Calculated properties

* Pnma LaScO3(111) on I41/amd Mo2N(101), which rearranged: r2SCAN+rVV10 (remark: an idealized interface; this method failed its lab check) inverse interfacial capacitance density including ionic relaxation 0.2 m²/F, extra SiO₂-equivalent thickness with electronic and lattice screening 0.1 angstrom
* orthorhombic LaYO3(110)/ML WSe2 junction: r2SCAN+rVV10 (remark: it rests on a soft mode; an idealized interface; this method failed its lab check) inverse interfacial capacitance density including ionic relaxation 6.3 m²/F, extra SiO₂-equivalent thickness with electronic and lattice screening 2.2 angstrom
* perovskite YScO3(001)/cubic Fe(110) junction: r2SCAN+rVV10 (remark: an idealized interface; this method failed its lab check) inverse interfacial capacitance density including ionic relaxation -0.3 m²/F, extra SiO₂-equivalent thickness with electronic and lattice screening -0.1 angstrom
* cubic BN(110)/fluorite-type NiSi2(110) junction: r2SCAN+rVV10 (remark: an idealized interface; this method failed its lab check) inverse interfacial capacitance density including ionic relaxation -4.3 m²/F, extra SiO₂-equivalent thickness with electronic and lattice screening -1.5 angstrom
* Pmc21 AlGaN2(010) on Fm-3m Ni(100): r2SCAN+rVV10 (remark: an idealized interface; this method failed its lab check) inverse interfacial capacitance density including ionic relaxation -1.1 m²/F, extra SiO₂-equivalent thickness with electronic and lattice screening -0.4 angstrom
* cubic BaZrO3(100)/fcc Au(100) junction: r2SCAN+rVV10 (remark: it rests on a soft mode; an idealized interface; this method failed its lab check) inverse interfacial capacitance density including ionic relaxation 0.9 m²/F, extra SiO₂-equivalent thickness with electronic and lattice screening 0.3 angstrom
* tetragonal ZrO2(001)/α-Ta(100) junction: r2SCAN+rVV10 (remark: an idealized interface; this method failed its lab check) inverse interfacial capacitance density including ionic relaxation -0.7 m²/F, extra SiO₂-equivalent thickness with electronic and lattice screening -0.2 angstrom
* trigonal Ca(OH)2(0001)/rutile RuO2(100) junction: r2SCAN+rVV10 (remark: an idealized interface; this method failed its lab check) inverse interfacial capacitance density including ionic relaxation -5.0 m²/F, extra SiO₂-equivalent thickness with electronic and lattice screening -1.7 angstrom